DFT results

- gas-phase dissociative electron attachment e⁻ + ZrCp(NMe2) → Zr(NMe2)⁻ + Cp: PBE0-D3(BJ)//ωB97X-D3(BJ) (remark: not checked against measurements) thermochemical threshold at 0 K 4.01 eV
- amorphous Ga-Zn oxide (Ga:Zn = 5:1), Ga atom (neighbours O at 1.81, 1.83 and 1.86 Å; nearest metal Ga at 2.76 Å; 1.86 Å from the defect) at an O vacancy (charge +1; the missing O was bonded to 3 Ga; nearest metals Ga at 1.5 Å, Ga at 1.9 Å, Ga at 2.2 Å, Ga at 3.2 Å and Ga at 3.6 Å): HSE06 on r2SCAN geometries (remark: not checked against measurements; a learned potential made the glass; this method's Ga and In couplings were 30 to 70% too small in two measured radicals; the isotropic part lacks core polarization; this form is never the stable one in HSE06) isotropic average Tr(A)/3 of the ⁶⁹Ga hyperfine tensor 947 MHz, ⁶⁹Ga hyperfine tensor principal component with the smallest absolute value 887 MHz, intermediate-magnitude ⁶⁹Ga A-tensor principal component 892 MHz, ⁶⁹Ga hyperfine tensor eigenvalue of greatest magnitude 1061 MHz
- gas-phase ion-pair formation e⁻ + OsMe → Os⁺ + CH3⁻ + e⁻: CCSD(T)//ωB97X-D3(BJ) (remark: not checked against measurements) thermochemical threshold at 0 K 10.65 eV
- electron-impact ion-pair formation from gas-phase LaCl2(NCO) yielding LaCl2⁺ and NCO⁻: ωB97M-V//ωB97X-D3(BJ) (remark: not checked against measurements) thermochemical threshold at 0 K 7.68 eV
- breaking in water of the silicon–oxygen bond of Si(OH)F2-OSiH3, a cluster mimicking SiO2, by NH2OH binding through its own oxygen, 3 additional explicit H₂O, etchant at 1 mol L⁻¹, associative reaction path: LC-ωPBE-D3(BJ)/SMD//B3LYP-D4 (remark: this method missed its lab check) Gibbs free energy barrier at 25 °C (largest rise from the reactants or any preceding minimum, including off-path minima) 60.8 kJ mol⁻¹, lg(k/s⁻¹) per bond from Eyring theory at 25 °C and c(etchant) = 1 mol/L 2.1
- gas-phase dissociation MgH(OMe) → MgH + OCH3: CCSD(T)//ωB97X-D3(BJ) (remark: not checked against measurements) bond dissociation energy (BDE) at 0 K 4.27 eV
- amorphous 2:1:1 indium-gallium-zinc oxide, Ga atom (bonded to 4 O at 1.85 to 1.97 Å), non-defective cell, melt-quench realization 7: LAK on r2SCAN geometries (remark: such values missed their lab check; a learned potential made the glass) ⁷¹Ga NMR quadrupolar coupling parameter C_Q 29.4 MHz
- the reactant complex of the gas-phase ligand exchange MoO2I2 + Al(CH3)3 → MoO2(CH3)I + Al(CH3)2I, singlet: PBE0-D3(BJ)//ωB97X-D3(BJ) (remark: not checked against measurements) H − H(separated reactants) at 298 K -49.5 kJ mol⁻¹
- zinc oxide in P63mc, brittle cleavage parallel to the (10-10) crystallographic plane, B4 structure, cut through a 1.87 Å interplanar gap, each side ending in Zn and O atoms: PBEsol on rescaled r2SCAN geometries (remark: not checked against measurements) relaxed cleavage energy (sum over both faces, 1×1 cell) 1.988 J m⁻², unrelaxed work of separation (both surfaces combined) 2.72 J m⁻², peak cohesive stress in unrelaxed cleavage, approximated by the stress at r2SCAN's peak-stress opening 22.8 GPa
- the gas-phase dissociative ionization e⁻ + Si(NMe2) → Si⁺ + NMe2 + 2 e⁻: r2SCAN-D4//ωB97X-D3(BJ) (remark: not checked against measurements) thermochemical threshold at 0 K 12.09 eV
- interstitial O in amorphous InGaZnO4 of low density (5.24 g/cm³), at a site where it rests at charge 0 as a peroxide ion, with O bonded to Ga at 1.93 Å, In at 2.28 Å, and O bonded to Zn at 1.96 Å, In at 2.22 Å: HISS (remark: a learned potential made the glass; not checked against measurements, and a related check on crystals missed; a single hole may be bound too weakly; one site in one model; a lower form of another sort isn't counted) E_CBM - E(0/−) 0.98 eV, E_CBM - E(−/2−) 1.54 eV, E(0/−) - E_VBM 2.31 eV, E(−/2−) - E_VBM 1.74 eV
- the gas-phase dissociative ionization e⁻ + Nb(NtBu)H → NbH⁺ + NtBu + 2 e⁻: PBE0-D3(BJ)//ωB97X-D3(BJ) (remark: not checked against measurements) thermochemical threshold at 0 K 12.37 eV
- H/O/TiN(111) with a full O layer on the next-layer N sites and an H:O ratio of 1:3, H sitting on O, inhibitor layer of bis(dimethylamino)dimethylsilane (bound by SiMe2(NMe2)2 + H* → SiC4H12N* + C2H7N), A = 1.62 nm² per cell: rev-vdW-DF2//r2SCAN+rVV10 (remark: r2SCAN+rVV10 missed its lab check on layers' densities and losses; sensitive to the site; some protons have moved; this layer may not form) reaction energy per additional molecule on increasing the coverage from 0 to 0.6 nm⁻² -1.75 eV, reaction energy per additional molecule on increasing the coverage from 0.6 to 1.2 nm⁻² -1.02 eV, reaction energy per additional molecule on increasing the coverage from 1.2 to 1.8 nm⁻² -0.65 eV, reaction energy per additional molecule on increasing the coverage from 1.8 to 2.5 nm⁻² -0.35 eV
- bare m-ZrO2(-111) surface, intact adsorbed HfCl4, surface coverage 0.75 nm⁻²: r2SCAN on r2SCAN+rVV10 geometries (remark: partly dissociated, with a bond stretched by over 18%) vacuum-level shift upon adsorption (vs. the adsorbate-free surface) 0.94 eV
- shorted MFM stack of IrAl(110)/o-Hf0.5Zr0.5O2(001) (Pca21)/IrAl(110), thickness = 8 cation planes, ordered alloy configuration, misfit strain applied to the CsCl-type IrAl electrodes, abrupt interfaces and a single domain assumed, polarization w.r.t. nonpolar cubic fluorite: PBEsol with a finer k-mesh on r2SCAN+rVV10 geometries (remark: the same calculation in r2SCAN+rVV10 missed its lab check; includes any change in the interface's bonding) Φ_n(P away from electrode) − Φ_n(P toward electrode) 0.03 eV
- aqueous [TaCl2(OH)4]⁻, octahedral, singlet: B3LYP-D4/C-PCM with no outer waters minimum bond length r_min(Ta–Cl) 2.542 Å, largest tantalum–chlorine bond distance 2.547 Å, d_min(Ta–OH) 1.942 Å, longest Ta–O(hydroxo) distance 1.950 Å